First-principles data

1. Sc2Ge2O7 (P43212): HSE06 hybrid DFT calculated band gap 5.97 eV
2. CdZnSiSe₄ (I4̄, No. 82): TASK calculated band gap 3.10 eV
3. PtAs₂ (Pa3̄, No. 205): HSE06 hybrid DFT calculated band gap 0.62 eV; vs expt.: band gap = 0.5 eV
4. SnGe₇B₂₄ (Cm, No. 8): HSE06 hybrid DFT calculated band gap 1.61 eV
5. Li₂CuTiO₄ (C2/m, No. 12): r²SCAN+U calculated band gap 2.06 eV
6. CuAu-ordered InGaP₂ (P4̄m2, No. 115): DD-r²SCANH with spin-orbit coupling calculated band gap 1.89 eV; vs expt.: InGaP2 (phase not stated): band gap = 1.86 eV (lattice-matched to GaAs; varies with ordering)
7. MgZrTe₂IBr (P3m1, No. 156): HSE06 hybrid DFT calculated band gap 0.00 eV
8. Sn₃SeS₂ (Pnma, No. 62): r²SCAN+rVV10 calculated band gap 0.83 eV
9. NaMg₅CdInO₈ (P1̄, No. 2): HSE06 hybrid DFT calculated band gap 3.51 eV
10. LiLuTi₂O₆ (Pmc2₁, No. 26): r2SCAN meta-GGA calculated band gap 3.64 eV
11. AgCuSb₂Se₄ (P1̄, No. 2): HSE06 hybrid DFT calculated band gap 1.28 eV
12. KNaLiBaInTe₃ (P3m1, No. 156): r2SCAN meta-GGA calculated band gap 1.33 eV
13. Ba₂ZnBi₂ (Ibam, No. 72): HSE06 hybrid DFT (remark: without spin-orbit coupling) calculated band gap 0.55 eV
14. In₂TeSe₂ (I4₁md, No. 109): HSE06 hybrid DFT calculated band gap 2.20 eV
15. Ac₈Sn₄O₃ (Pmm2, No. 25): r²SCAN+rVV10 calculated band gap 0.00 eV
16. MgFeP2O7 (P-1): r²SCAN+U calculated band gap 3.61 eV